{"formula": "amorphous InGaZnO4 (cooled at 3 K/ps)", "case": "Zn atom (bonded to 5 O; 3.57 Å from the defect) at interstitial H (charge +1; as a hydroxyl; nearest metals Ga at 2.4 Å, Zn at 2.5 Å, In at 2.9 Å, Zn at 3.0 Å and Ga at 3.3 Å)", "xc": "r2SCAN meta-GGA", "remark": "such values missed their lab check; a learned potential made the glass; the sign means little, as η is near 1", "C_Q(⁶⁷Zn) [MHz]": 18.6, "asymmetry parameter of the nuclear quadrupole interaction": 0.97}
{"formula": "amorphous oxide of In and Zn in the atomic ratio 1:3", "case": "Zn atom (with a share of the trapped electrons; neighbours O at 1.90, 2.01 and 2.10 Å; nearest metal Zn at 2.49 Å; 4.36 Å from the defect) at interstitial H (charge -1; as a hydroxyl; nearest metals Zn at 2.2 Å, Zn at 2.4 Å, Zn at 2.5 Å, Zn at 2.5 Å and Zn at 2.6 Å)", "xc": "HSE06 on r2SCAN geometries", "remark": "such values missed their lab check; a learned potential made the glass; it may ionize in a larger cell; metals trap two of the electrons, and in HSE06 such forms are almost never as stable as charge +1", "C_Q(⁶⁷Zn) [MHz]": 22.5, "asymmetry parameter of the nuclear quadrupole interaction": 0.67}
{"formula": "In-Ga-Zn oxide (amorphous, 1:3:6 metal atomic ratio)", "case": "Zn atom (bonded to 4 O; to 5 O without the defect; 2.47 Å from the defect) at an O vacancy holding one H (charge +1; as H on metal; the missing O was bonded to 3 In and 1 Zn; nearest metals In at 2.2 Å, In at 2.5 Å, Zn at 2.5 Å, In at 2.5 Å and In at 3.0 Å)", "xc": "HSE06 on r2SCAN geometries", "remark": "such values missed their lab check; a learned potential made the glass", "C_Q(⁶⁷Zn) [MHz]": 21.6}
{"formula": "amorphous Ga-Zn oxide (Ga:Zn = 1:5)", "case": "Zn atom (bonded to 3 O and 1 H; to 4 O without the defect; 1.66 Å from the defect) at an O vacancy holding one H (charge -1; as H on metal; the missing O was bonded to 5 Zn; nearest metals Zn at 2.0 Å, Zn at 2.0 Å, Zn at 2.2 Å, Zn at 2.4 Å and Zn at 2.5 Å)", "xc": "LAK on r2SCAN geometries", "remark": "such values missed their lab check; a learned potential made the glass; it may ionize in a larger cell; metals trap two of the electrons, and in HSE06 such forms are almost never as stable as charge +1", "C_Q(⁶⁷Zn) [MHz]": 17.0}
{"formula": "amorphous In-Ga-Zn oxide (In:Ga:Zn = 2:1:3)", "case": "Zn atom (bonded to 4 O; 3.73 Å from the defect) (the higher in coupling of 2 such) at interstitial H (charge -1; as H on metal; nearest metals Ga at 1.6 Å, In at 1.9 Å, Zn at 2.7 Å, Zn at 3.0 Å and Ga at 3.2 Å)", "xc": "LAK on r2SCAN geometries", "remark": "such values missed their lab check; a learned potential made the glass; usually not the lowest form at this charge", "C_Q(⁶⁷Zn) [MHz]": 24.0}
{"formula": "In-Ga-Zn oxide (amorphous, 1:1:4 metal atomic ratio)", "case": "Zn atom (bonded to 4 O; 3.93 Å from the defect) at an O vacancy with one H 4.2 Å away (charge -1; as H on metal; the missing O was bonded to 4 Zn; the metals nearest to the vacant site are Zn at 1.5 Å, Zn at 1.7 Å, In at 2.1 Å, Zn at 2.7 Å and Zn at 3.3 Å)", "xc": "r2SCAN meta-GGA", "remark": "such values missed their lab check; a learned potential made the glass; it may ionize in a larger cell; metals trap two of the electrons, and in HSE06 such forms are almost never as stable as charge +1", "C_Q(⁶⁷Zn) [MHz]": 16.7, "asymmetry parameter of the nuclear quadrupole interaction": 0.48}
{"formula": "In-Ga-Zn oxide (amorphous, 1:1:2 metal atomic ratio)", "case": "Zn atom (bonded to 4 O; to 5 O without the defect; 2.90 Å from the defect) at interstitial H (charge -1; as H on metal; nearest metals Zn at 1.6 Å, Ga at 1.8 Å, Zn at 2.9 Å, Ga at 3.0 Å and Ga at 3.3 Å)", "xc": "HSE06 on r2SCAN geometries", "remark": "such values missed their lab check; a learned potential made the glass; usually not the lowest form at this charge; includes a lasting rearrangement of the glass", "C_Q(⁶⁷Zn) [MHz]": -24.4}
{"formula": "amorphous oxide of Ga and Zn in the atomic ratio 2:1", "case": "Zn atom (bonded to 4 O; 3.78 Å from the defect) at interstitial H (charge +1; as a hydroxyl; nearest metals Ga at 2.3 Å, Ga at 2.4 Å, Ga at 2.6 Å, Ga at 3.3 Å and Ga at 3.3 Å)", "xc": "HSE06 on r2SCAN geometries", "remark": "such values missed their lab check; a learned potential made the glass", "C_Q(⁶⁷Zn) [MHz]": 44.4}
{"formula": "In-Ga-Zn oxide (amorphous, 1:2:1 metal atomic ratio)", "case": "Zn atom (bonded to 4 O at 1.94 to 2.01 Å), undefected host, quenched structure no. 5", "xc": "LAK on r2SCAN geometries", "remark": "such values missed their lab check; a learned potential made the glass; the sign means little, as η is near 1", "C_Q(⁶⁷Zn) [MHz]": -17.1}
{"formula": "amorphous In-Zn oxide (In:Zn = 1:5)", "case": "Zn atom (bonded to 4 O; 3.60 Å from the defect) at interstitial H (charge -1; as H on metal; nearest metals Zn at 1.7 Å, Zn at 1.7 Å, Zn at 1.9 Å, Zn at 3.1 Å and Zn at 3.2 Å)", "xc": "r2SCAN meta-GGA", "remark": "such values missed their lab check; a learned potential made the glass; usually not the lowest form at this charge; the sign means little, as η is near 1", "C_Q(⁶⁷Zn) [MHz]": -16.7, "asymmetry parameter of the nuclear quadrupole interaction": 0.95}
{"formula": "amorphous Ga-Zn oxide (Ga:Zn = 1:2)", "case": "Zn atom (bonded to 4 O; 2.44 Å from the defect) at interstitial H (charge +1; as a hydroxyl; nearest metals Zn at 2.4 Å, Zn at 2.5 Å, Ga at 2.6 Å, Zn at 2.7 Å and Ga at 3.4 Å)", "xc": "LAK on r2SCAN geometries", "remark": "such values missed their lab check; a learned potential made the glass; includes a lasting rearrangement of the glass", "C_Q(⁶⁷Zn) [MHz]": -5.2}
{"formula": "amorphous Ga-Zn oxide (Ga:Zn = 1:1)", "case": "Zn atom (bonded to 4 O; 2.43 Å from the defect) at interstitial H (charge -1; as a hydroxyl; nearest metals Zn at 2.4 Å, Zn at 2.4 Å, Zn at 2.6 Å, Zn at 2.7 Å and Zn at 3.2 Å)", "xc": "HSE06 on r2SCAN geometries", "remark": "such values missed their lab check; a learned potential made the glass; metals trap two of the electrons; includes a lasting rearrangement of the glass", "C_Q(⁶⁷Zn) [MHz]": -8.2}
{"formula": "amorphous oxide of In and Zn in the atomic ratio 1:2", "case": "Zn atom (bonded to 4 O; 1.92 Å from the defect) at an O vacancy (charge +2; the missing O was bonded to 1 In and 3 Zn; nearest metals Zn at 1.9 Å, Zn at 2.3 Å, In at 2.3 Å, Zn at 2.6 Å and Zn at 2.9 Å)", "xc": "LAK on r2SCAN geometries", "remark": "such values missed their lab check; a learned potential made the glass", "C_Q(⁶⁷Zn) [MHz]": 27.4}
{"formula": "amorphous oxide of In and Zn in the atomic ratio 5:1", "case": "Zn atom (bonded to 4 O; 3.96 Å from the defect) at an O vacancy (charge +2; the missing O was bonded to 3 In; nearest metals In at 2.2 Å, In at 2.4 Å, In at 2.7 Å, Zn at 2.9 Å and In at 3.4 Å)", "xc": "HSE06 on r2SCAN geometries", "remark": "such values missed their lab check; a learned potential made the glass", "C_Q(⁶⁷Zn) [MHz]": 21.0}
{"formula": "In-Ga-Zn oxide (amorphous, 3:1:1 metal atomic ratio)", "case": "Zn atom (bonded to 4 O; 2.80 Å from the defect) at an O vacancy holding two H (charge +2; as one H on metal and a hydroxyl; the missing O was bonded to 2 In and 1 Ga; nearest metals Ga at 1.7 Å, In at 2.3 Å, In at 2.9 Å, In at 3.3 Å and Zn at 3.4 Å)", "xc": "HSE06 on r2SCAN geometries", "remark": "such values missed their lab check; a learned potential made the glass; includes a lasting rearrangement of the glass", "C_Q(⁶⁷Zn) [MHz]": 15.2}
{"formula": "In-Ga-Zn oxide (amorphous, 1:3:2 metal atomic ratio)", "case": "Zn atom (bonded to 5 O; 3.57 Å from the defect) at interstitial H (charge -1; as H on metal; nearest metals Zn at 1.6 Å, Ga at 1.9 Å, Ga at 2.7 Å, Zn at 2.7 Å and Zn at 3.6 Å)", "xc": "r2SCAN meta-GGA", "remark": "such values missed their lab check; a learned potential made the glass; usually not the lowest form at this charge", "C_Q(⁶⁷Zn) [MHz]": -10.9, "asymmetry parameter of the nuclear quadrupole interaction": 0.12}
{"formula": "amorphous oxide of In and Zn in the atomic ratio 2:1", "case": "Zn atom (bonded to 5 O; 3.59 Å from the defect) at interstitial H (charge -1; as H on metal; nearest metals Zn at 1.7 Å, In at 1.9 Å, In at 2.7 Å, In at 3.1 Å and In at 3.2 Å)", "xc": "r2SCAN meta-GGA", "remark": "such values missed their lab check; a learned potential made the glass; usually not the lowest form at this charge", "C_Q(⁶⁷Zn) [MHz]": 12.1, "asymmetry parameter of the nuclear quadrupole interaction": 0.50}
{"formula": "amorphous oxide of Ga and Zn in the atomic ratio 5:1", "case": "Zn atom (bonded to 4 O at 1.96 to 2.07 Å), undefected host, quenched structure no. 8", "xc": "r2SCAN with semicore states", "remark": "such values missed their lab check; a learned potential made the glass; the sign means little, as η is near 1", "C_Q(⁶⁷Zn) [MHz]": 19.2}
{"formula": "amorphous oxide of In and Zn in the atomic ratio 1:1", "case": "Zn atom (bonded to 3 O; to 4 O without the defect; 1.99 Å from the defect) at an O vacancy (charge 0; the missing O was bonded to 1 In and 3 Zn; nearest metals In at 1.9 Å, Zn at 2.0 Å, Zn at 2.3 Å, Zn at 2.4 Å and In at 2.9 Å)", "xc": "LAK on r2SCAN geometries", "remark": "such values missed their lab check; a learned potential made the glass; it may ionize in a larger cell", "C_Q(⁶⁷Zn) [MHz]": 12.8}